Computed values

Q: What does LAK give for a Te-for-Br substitution in Be2YN2Br (P-6m2) (1 in 4) (remark: doubtful: it includes the strain energy of another functional's geometry)?
A: The energy of substitution is 1.90 eV.